Simulation summary

adsorbed MoBr3 on Mo(110) with preadsorbed Br at 5.3 atoms/nm², lateral cell area: 1.12 nm² by rev-vdW-DF2 -> net adsorbate charge (Bader partitioning of the electron density) -0.86 e, ΔΦ_ads 0.63 eV, top harmonic vibrational frequency of the adsorbed species 260 1/cm
low-cristobalite SiO2 (101) facet terminated by single silanols at 4.9/nm², Ti atom (bonded to 4 F, and to 2 O of the surface) of intact adsorbed TiF4, θ = 0.61 nm⁻² by HSE06 ΔSCF on r2SCAN+rVV10 geometries (remark: not checked against measurements; less sure, as electrons probably drifted into a level that the hole pulls down; less sure for a transition metal in a compound) -> Ti 2p3/2 CLS relative to Ti coordinated to 4 F in an isolated TiF4 molecule -1.38 eV